First-principles data

EuTa$_{2}$O$_{6}$ in Pnma, no. 62 by r2SCAN meta-GGA => ΔH$_{f}$ -3.28 eV/atom